When Cu4Zr3Pd (Im-3m) is calculated with DFT (PBEsol) (remark: doubtful: the cell and its end members may not have kept one structure), the alloy formation enthalpy from the Pm-3m parent compounds CuZr and CuPd is 6.948 meV per atom.